| Crystal | Space group | Case | Method | Remark | Result |
|---|---|---|---|---|---|
| CdBeS2 | I-42d | - | DFT-HSE06 | - | computed band gap 3.5 eV |
| NaEuIrH6 | F-43m | - | time-dependent r2SCAN | - | TDDFT principal electron energy-loss peak position 16.2 eV |
| NiAs-type MnSb(11-24) surface | - | - | DFT-r2SCAN | - | surface energy σ 0.7 J m⁻² |
| Nb5Se4 | I4/m | - | DFT-r2SCAN | - | mean atomic volume 19 Å³ per atom |
| Cd2ZnTe2Se | Cm | temperature: 300 | DFT-HSE06 | - | BTE-calculated κ_latt in the direction of easiest heat flow at 300 K (DFT-HSE06) 5.82 W/m·K; orientation-averaged phonon thermal conductivity at 300 K excluding phonon-isotope scattering (BTE with the HSE06 hybrid functional) 5.61 W/m·K; Γ_4ph/Γ_total of heat-carrying modes (300 K, BTE, HSE06) 16.3 %; HSE06 BTE mean free path Λ_50 at 50% thermal conductivity accumulation at 300 K 146.2 nm; κ_lat (a axis, 300 K, HSE06 BTE) 5.81 W/m·K; κ_L along b at 300 K (BTE, HSE06) 5.66 W/m·K |
| Hf2Ni3As3(001) surface | Pnma | ISPIN = 1 | DFT-r2SCAN | - | E_vac − E_F 4.4 eV |
| ZrTiInN | P-3m1 | - | DFT-r2SCAN | metallic, and in good metals electrons carry most of the heat | Debye average elastic wave velocity (v_m) 4.07 km s⁻¹; maximum sound velocity over all directions 6.36 km s⁻¹; min. single-crystal sound speed (all directions) 3.50 km s⁻¹; acoustic impedance Z (polycrystal) 43.3 MRayl; minimum lattice thermal conductivity at 300 K (Cahill model) 1.02 W/m·K |
| SrLa2Se4 | I-42d | - | DFT-r2SCAN | - | lattice thermal conductivity along the most conductive direction at 300 K (BTE, r2SCAN) 1.45 W/m·K |
| Mo3MnB4(101) surface | Pm | - | DFT-r2SCAN | - | surface energy σ 3.0 J m⁻² |
| SrSmCoO4 | I4mm | - | r2SCANh | - | ρ_calc 7.11 g cm⁻³; E_compound − E_competing phases -3 meV per atom |
| K3NaSn3Se8 | P4/nbm | - | r2SCAN+rVV10 | - | mean atomic volume 30 Å³ per atom |
| Ba2InO3Cl | P4/nmm | - | DFT-HSE06 | - | computed minimum direct band gap 4.10 eV |